According to band alignment (HSE06, as a correction to r²SCAN+rVV10), the (001) face of BaSrCdMoO$_6$ in P2$_1$ (against: GaAs) (remark: from the mean of two faces 2.3 eV apart; about 0.5 eV less on a face of like energy) has a HSE06 min(CBO, VBO) vs. GaAs of 0.61 eV.